Computed values

Calculations on neutral interstitial H ($\mathrm{H_{i}}$) in Hf$_2$S$_3$ [R$\bar{3}$] (30-atom cell, S-rich) with SevenNet-0 (machine-learned potential) yield a formation energy of 0.41 eV. With HSE06+D3(BJ), we obtain for neutral antisite S on the Se sublattice ($\mathrm{S_{Se}}$) (site 1 of 5) in Ta$_2$W$_3$S$_5$Se$_5$ [Cm] (30-atom cell, from the pure elements) (remark: doubtful: it includes the strain energy of another functional's geometry) a formation energy of -0.46 eV.